Compound & Symmetry & System & Theory & Remark & CQ(⁶⁹Ga) [MHz] & Local spin population from Voronoi analysis [electrons] \\
\hline
wurtzite GaN & P63mc & interstitial Ti, charge +1, spin 3/2, about C3v symmetry, nucleus: Ga with 4 N at 1.92 to 2.04 Å and 1 Ti at 2.56 Å, 2.56 Å from the atom with the most spin, mean of 3 alike & DD-PBE0 on HSE06 geometries & the ground state is unsure & 23.1 & 0.060 \\